ZnO (P63mc) with Ce on 2.78% of the Zn sites (1.2×10²¹ cm⁻³), periodic array of neutral dopants, at the undoped r2SCAN lattice, site symmetry m, no spin-orbit coupling
functional: HSE06 on r2SCAN geometries
remark: this method missed its lab check; another form is close in energy, and other methods may prefer it
theoretical shift in bandgap energy from the undoped to the doped crystal (host-like band edges): -0.007 eV

cubic SrTiO3 (Pm-3m) with Nb on 6.25% of the Ti sites (1.0×10²¹ cm⁻³), periodic array of neutral dopants, at the undoped r2SCAN lattice, no spin-orbit coupling
functional: TASK on r2SCAN geometries
remark: the same calculation in HSE06 missed its lab check; forms that distort the whole host were lower
theoretical shift in bandgap energy from the undoped to the doped crystal (host-like band edges): 0.108 eV

4H-SiC (P63mc) with Tl on 2.78% of the C sites (1.3×10²¹ cm⁻³), periodic array of neutral dopants, site beside 4 Si (hexagonal), at the undoped r2SCAN lattice, site symmetry 3m, no spin-orbit coupling
functional: LAK on r2SCAN geometries
remark: not checked against measurements; another form is close in energy, and other methods may prefer it
theoretical shift in bandgap energy from the undoped to the doped crystal (host-like band edges): 0.143 eV

Si-doped BAs (F-43m, 5.7×10²⁰ cm⁻³, 1.56% of B sites substituted), non-SOC calculation, ordered array of neutral impurities, host at its undoped r2SCAN lattice constants
functional: r2SCAN
remark: the same calculation in HSE06 missed its lab check
theoretical shift in bandgap energy from the undoped to the doped crystal (host-like band edges): -0.044 eV

Zn-doped AlSb (F-43m, 2.7×10²⁰ cm⁻³, 1.56% of Al sites substituted), periodic impurity array (q = 0), undoped r2SCAN+rVV10 latt. params., w/o SOC
functional: r2SCAN
remark: the same calculation in HSE06 missed its lab check
theoretical shift in bandgap energy from the undoped to the doped crystal (host-like band edges): -0.032 eV

GaAs (F-43m) with Sb on 6.25% of the As sites (1.4×10²¹ cm⁻³), periodic array of neutral dopants, at the undoped r2SCAN lattice, no spin-orbit coupling
functional: LAK on r2SCAN geometries
remark: the same calculation in HSE06 missed its lab check
theoretical shift in bandgap energy from the undoped to the doped crystal (host-like band edges): -0.016 eV

cubic SrTiO3 (Pm-3m) with Y on 3.7% of the Sr sites (6.2×10²⁰ cm⁻³), periodic array of neutral dopants, at the undoped r2SCAN lattice, no spin-orbit coupling
functional: r2SCAN
remark: the same calculation in HSE06 missed its lab check; forms that distort the whole host were lower
theoretical shift in bandgap energy from the undoped to the doped crystal (host-like band edges): 0.063 eV

cubic SiC (3C, F-43m) with 3.12% of the silicon atoms replaced by oxygen (1.5×10²¹ cm⁻³), ordered neutral dopants, lattice constants fixed at pristine r2SCAN values, dopant site symmetry mm2, SOC neglected
functional: r2SCAN
remark: not checked against measurements; other states lie between the host-like edges
theoretical shift in bandgap energy from the undoped to the doped crystal (host-like band edges): 0.192 eV